amorphous gallium zinc oxide with an atomic Ga:Zn ratio of 1:2, O atom (bonded to 1 Ga and 3 Zn; 2.93 Å from the defect) at an O vacancy holding one H (charge -1; as H on metal; the missing O was bonded to 1 Ga and 2 Zn; nearest metals Zn at 1.4 Å, Ga at 1.6 Å, Zn at 2.3 Å, Zn at 3.2 Å and Zn at 3.3 Å) by r2SCAN (remark: not checked against measurements; a learned potential made the glass; metals trap two of the electrons, and in HSE06 such forms are almost never as stable as charge +1; without the cell's charged background, about 0.2 eV higher per unit of positive charge; with the core hole its sign may differ) => initial-state O 1s core-level binding energy shift relative to the O average in the defect-free film 0.20 eV, O 1s binding energy shift in the initial-state approximation, relative to the same atom without the defect -0.09 eV
amorphous indium gallium oxide with an atomic In:Ga ratio of 1:5, O atom (bonded to 1 In and 2 Ga; 3.22 Å from the defect) at interstitial H (charge +1; as a hydroxyl; nearest metals Ga at 2.4 Å, In at 2.6 Å, Ga at 2.7 Å, Ga at 2.9 Å and Ga at 3.0 Å) by r2SCAN (remark: not checked against measurements; a learned potential made the glass; without the cell's charged background, about 0.2 eV higher per unit of positive charge; with the core hole its sign may differ) => initial-state O 1s core-level binding energy shift relative to the O average in the defect-free film -0.18 eV, O 1s binding energy shift in the initial-state approximation, relative to the same atom without the defect 0.17 eV
non-crystalline InGaZnO4, O atom (bonded to 2 In and 1 Ga; to 2 In and 2 Ga without the defect; 3.11 Å from the defect) at an O vacancy holding one H (charge -1; as H on metal; the missing O was bonded to 1 Ga and 3 Zn; nearest metals Zn at 1.6 Å, Zn at 1.8 Å, Ga at 1.9 Å, Zn at 2.0 Å and In at 3.4 Å) by r2SCAN (remark: not checked against measurements; a learned potential made the glass; metals trap two of the electrons, and in HSE06 such forms are almost never as stable as charge +1; without the cell's charged background, about 0.2 eV higher per unit of positive charge; with the core hole its sign may differ) => initial-state O 1s core-level binding energy shift relative to the O average in the defect-free film -0.39 eV, O 1s binding energy shift in the initial-state approximation, relative to the same atom without the defect -0.30 eV
amorphous In-Ga-Zn-O (In:Ga:Zn = 2:3:1), O atom (bonded to 1 In and 3 Ga; 3.00 Å from the defect) at an O vacancy holding one H (charge -1; as H on metal; the missing O was bonded to 1 In, 1 Ga and 2 Zn; nearest metals Zn at 1.8 Å, Zn at 1.9 Å, Ga at 2.1 Å, In at 2.4 Å and In at 3.4 Å) by r2SCAN (remark: not checked against measurements; a learned potential made the glass; metals trap two of the electrons, and in HSE06 such forms are almost never as stable as charge +1; without the cell's charged background, about 0.2 eV higher per unit of positive charge; with the core hole its sign may differ) => initial-state O 1s core-level binding energy shift relative to the O average in the defect-free film 0.43 eV, O 1s binding energy shift in the initial-state approximation, relative to the same atom without the defect -0.08 eV
amorphous In-Ga-Zn-O (In:Ga:Zn = 3:2:1), O atom (neighbours Ga at 1.83 Å (which has 4 O), In at 2.10 Å (6 O), In at 2.13 Å (6 O); 2.52 Å from the defect) at interstitial H (charge -1; as H on metal; nearest metals Ga at 1.7 Å, Zn at 1.7 Å, Ga at 2.4 Å, In at 2.9 Å and In at 2.9 Å) by r2SCAN (remark: not checked against measurements; a learned potential made the glass; usually not the lowest form at this charge; without the cell's charged background, about 0.2 eV higher per unit of positive charge; with the core hole its sign may differ) => initial-state O 1s core-level binding energy shift relative to the O average in the defect-free film -0.14 eV, O 1s binding energy shift in the initial-state approximation, relative to the same atom without the defect -0.59 eV
amorphous indium gallium oxide with an atomic In:Ga ratio of 3:1, O atom (bonded to 4 In; 2.87 Å from the defect) at interstitial H (charge -1; as H on metal; nearest metals In at 1.7 Å, In at 2.1 Å, In at 2.9 Å, Ga at 3.0 Å and In at 3.6 Å) by r2SCAN (remark: not checked against measurements; a learned potential made the glass; usually not the lowest form at this charge; includes a lasting rearrangement of the glass; without the cell's charged background, about 0.2 eV higher per unit of positive charge; with the core hole its sign may differ) => initial-state O 1s core-level binding energy shift relative to the O average in the defect-free film -0.37 eV, O 1s binding energy shift in the initial-state approximation, relative to the same atom without the defect -0.04 eV
amorphous indium zinc oxide with an atomic In:Zn ratio of 5:1, O atom (bonded to 3 In; 2.67 Å from the defect) at interstitial H (charge -1; as H on metal; nearest metals In at 1.7 Å, In at 1.8 Å, In at 2.7 Å, Zn at 3.4 Å and Zn at 3.6 Å) by r2SCAN (remark: not checked against measurements; a learned potential made the glass; usually not the lowest form at this charge; without the cell's charged background, about 0.2 eV higher per unit of positive charge; with the core hole its sign may differ) => initial-state O 1s core-level binding energy shift relative to the O average in the defect-free film -0.62 eV, O 1s binding energy shift in the initial-state approximation, relative to the same atom without the defect -0.28 eV
amorphous indium zinc oxide with an atomic In:Zn ratio of 1:3, O atom (bonded to 2 In and 2 Zn; to 1 In and 2 Zn without the defect; 3.35 Å from the defect) at interstitial H (charge +1; as a hydroxyl; nearest metals Zn at 2.4 Å, Zn at 2.5 Å, In at 2.6 Å, In at 2.9 Å and Zn at 2.9 Å) by r2SCAN (remark: not checked against measurements; a learned potential made the glass; includes a lasting rearrangement of the glass; without the cell's charged background, about 0.2 eV higher per unit of positive charge; with the core hole its sign may differ) => initial-state O 1s core-level binding energy shift relative to the O average in the defect-free film 0.21 eV, O 1s binding energy shift in the initial-state approximation, relative to the same atom without the defect 0.36 eV
amorphous In-Ga-Zn oxide (In:Ga:Zn = 1:1:4), O atom (bonded to 1 Ga and 2 Zn; 2.70 Å from the defect) at an O vacancy holding one H (charge -1; as H on metal; the missing O was bonded to 1 In and 2 Zn; nearest metals Zn at 1.6 Å, Zn at 1.8 Å, In at 1.8 Å, In at 2.8 Å and Zn at 2.8 Å) by r2SCAN (remark: not checked against measurements; a learned potential made the glass; metals trap two of the electrons, and in HSE06 such forms are almost never as stable as charge +1; without the cell's charged background, about 0.2 eV higher per unit of positive charge; with the core hole its sign may differ) => initial-state O 1s core-level binding energy shift relative to the O average in the defect-free film -0.36 eV, O 1s binding energy shift in the initial-state approximation, relative to the same atom without the defect -0.08 eV
amorphous In-Ga-Zn-O (In:Ga:Zn = 2:1:1), O atom (bonded to 3 In and 1 Ga; 3.02 Å from the defect) at an O vacancy with one H 2.3 Å away (charge -1; as H on metal; the missing O was bonded to 1 In, 1 Ga and 1 Zn; the metals nearest to the vacant site are Ga at 1.6 Å, In at 1.8 Å, Zn at 2.6 Å, Zn at 2.9 Å and Ga at 3.4 Å) by r2SCAN (remark: not checked against measurements; a learned potential made the glass; metals trap two of the electrons, and in HSE06 such forms are almost never as stable as charge +1; without the cell's charged background, about 0.2 eV higher per unit of positive charge; with the core hole its sign may differ) => initial-state O 1s core-level binding energy shift relative to the O average in the defect-free film 0.41 eV, O 1s binding energy shift in the initial-state approximation, relative to the same atom without the defect -0.07 eV
amorphous In-Ga-Zn-O (In:Ga:Zn = 1:4:1), O atom (bonded to 1 Ga and 2 Zn; to 2 Ga and 2 Zn without the defect; 3.06 Å from the defect) at an O vacancy (charge +2; the missing O was bonded to 1 In, 2 Ga and 1 Zn; nearest metals In at 2.4 Å, Ga at 2.5 Å, Zn at 2.7 Å, Ga at 2.8 Å and Zn at 3.2 Å) by r2SCAN (remark: not checked against measurements; a learned potential made the glass; includes a lasting rearrangement of the glass; without the cell's charged background, about 0.2 eV higher per unit of positive charge; with the core hole its sign may differ) => initial-state O 1s core-level binding energy shift relative to the O average in the defect-free film -0.87 eV, O 1s binding energy shift in the initial-state approximation, relative to the same atom without the defect -0.47 eV
amorphous gallium zinc oxide with an atomic Ga:Zn ratio of 5:1, O atom (bonded to 1 Ga and 2 Zn; 3.07 Å from the defect) at interstitial H (charge +1; as a hydroxyl; nearest metals Ga at 2.3 Å, Zn at 2.3 Å, Ga at 2.6 Å, Ga at 2.7 Å and Ga at 2.8 Å) by r2SCAN (remark: not checked against measurements; a learned potential made the glass; includes a lasting rearrangement of the glass; without the cell's charged background, about 0.2 eV higher per unit of positive charge; with the core hole its sign may differ) => initial-state O 1s core-level binding energy shift relative to the O average in the defect-free film -0.48 eV, O 1s binding energy shift in the initial-state approximation, relative to the same atom without the defect 0.08 eV